* LiBiTe2 (Fd-3m): HSE06 calculated energy band gap 1.77 eV
* Lu5TiPt6 (Amm2), (013) surface plane: r²SCAN surface energy per unit area 1.47 J/m2